{"compound": "Al₂SiTe", "space_group": "I-42d", "method": "GGA-PBEsol", "incompressibility [GPa]": 57}
{"compound": "Hf₄PdHg", "space_group": "P4/mmm", "method": "BLYP", "lowest zone-center optical phonon frequency (negative if imaginary) [cm⁻¹]": 47.13}
{"compound": "Zr₅VN₆", "space_group": "P-3m1", "method": "r2SCAN+rVV10", "remark": "not the ground state; doubtful", "formation energy from the elements [eV/atom]": -1.86}
{"compound": "Ge₅Sb₃", "space_group": "Pm-3m", "method": "AM05", "average DOS within approximately ±0.4 eV of the Fermi level [states/eV per atom]": 0.485, "Γ-point frequency of the computational cell's topmost phonon branch [cm⁻¹]": 160.3}
{"compound": "LaAuGa₆", "space_group": "P4/mmm", "system": "-2% biaxial strain in the (100) plane", "method": "PET-OMat-S (machine-learned potential)", "strain energy [meV per atom]": 4.776, "mean biaxial stress (tension positive) [GPa]": -2.026}
{"compound": "TaRuCo", "space_group": "P6₃/mmc", "system": "at 9 GPa", "method": "r2SCAN meta-GGA", "atomic volume [Å3/atom]": 13.2}
{"compound": "Mo₂IrSi₃", "space_group": "P4/mmm", "method": "MS2", "average DOS within approximately ±0.2 eV of the Fermi level [states/eV per atom]": 0.610}
{"compound": "SrGeTa2O8", "space_group": "C2/m", "method": "GGA-PBEsol", "lowest zone-center optical phonon frequency (negative if imaginary) [cm⁻¹]": 61.49, "average electronic part of the relative permittivity": 3.455, "isotropically averaged refractive index n(λ → ∞)": 1.859}
{"compound": "Ga₂AlSb₃", "space_group": "P3m1", "method": "r2SCAN meta-GGA", "calculated band gap [eV]": 0.47}
{"compound": "Ba₂SrWO₆", "space_group": "C2/m", "method": "PET-OMAD-S+D3(BJ) (machine-learned potential)", "atomic volume [Å3/atom]": 15.3}
{"compound": "Mg4SeTe3", "space_group": "I-42m", "system": "-1.6% biaxial strain in the (001) plane", "method": "r2SCAN+D4", "average electronic part of the relative permittivity": 4.837, "isotropically averaged refractive index n(λ → ∞)": 2.199, "signed birefringence (n_ε − n_ω)": 0.014}
{"compound": "Sc₃CoAl₃Ge₂", "space_group": "P-62m", "method": "MACE-MPA-0 (machine-learned potential)", "atomic volume [Å3/atom]": 16.8}
{"compound": "TaZrMo₄", "space_group": "F-43m", "system": "on the lattice of HfZrMo4", "method": "MACE-MPA-0 (machine-learned potential)", "lowest zone-center optical phonon frequency (negative if imaginary) [cm⁻¹]": 101.0}
{"compound": "Pd₇Tl", "space_group": "I4/mmm", "method": "GFN1-xTB (tight binding)", "lowest zone-center optical phonon frequency (negative if imaginary) [cm⁻¹]": 53.63}
{"compound": "Mg2CdSnS4", "space_group": "R3m", "method": "r2SCAN meta-GGA", "average electron effective mass [m₀]": 0.33}
{"compound": "SrHfAs₂O₈", "space_group": "P-3m1", "method": "HSE06+BSE", "binding energy E_bind of the lowest momentum-direct exciton [eV]": 0.931, "optical gap (lowest bright exciton) [eV]": 4.909, "refractive index n at 589 nm with electron-hole interaction": 1.872}
{"compound": "PtS6F2", "space_group": "C2/m", "method": "rVV10", "average electron effective mass [m₀]": 1.11}
{"compound": "FrScSe₂", "space_group": "P6₃/mmc", "method": "SG4", "elastic modulus C33 [GPa]": 91.81, "elastic modulus C44 [GPa]": 25.88, "Poisson's ratio (Voigt–Reuss–Hill average)": 0.251, "speed of sound (longitudinal, polycrystalline) [km s⁻¹]": 3.495, "polycrystalline transverse sound velocity [km s⁻¹]": 2.017, "θ_D from the mean sound velocity [K]": 217.8}
{"compound": "In3SbTe2", "space_group": "Immm", "method": "GGA-PBEsol", "remark": "without LO-TO splitting", "highest optical phonon frequency at Γ [cm⁻¹]": 129}
{"compound": "Ba₂MgS₂Br₂", "space_group": "I4/mmm", "method": "r2SCAN meta-GGA", "atomic volume [Å3/atom]": 29.4}
{"compound": "In4BAs3Sb2", "space_group": "R3m", "method": "HISS", "calculated band gap [eV]": 0.00}
{"compound": "InGaAsSb", "space_group": "P4mm", "system": "-0.75% biaxial strain in the (001) plane", "method": "r2SCAN+SOC", "atomic volume [Å3/atom]": 25.7}
{"compound": "Hf₂TiSe₃Te₃", "space_group": "P3m1", "system": "+3% uniaxial strain along [11-20]", "method": "rVV10", "average DOS within approximately ±0.2 eV of the Fermi level [states/eV per atom]": 0.288, "strain energy [meV per atom]": 5.856, "longitudinal stress in uniaxial tension (+) or compression (−) [GPa]": 2.266}
{"compound": "Zr₃Ti₂Cu", "space_group": "P4/mmm", "method": "SCAN", "average DOS within approximately ±0.4 eV of the Fermi level [states/eV per atom]": 1.133}